DFT results

amorphous Zr58Ta36Ti6 oxide was studied in r2SCAN+rVV10 (remark: a learned potential made the glass; this method failed its lab check; its conductivities tend to be low), where its Allen-Feldman thermal conductivity at 300 K equals 0.883 W/(m K) and its thermal diffusivity at 300 K equals 0.365 mm²/s.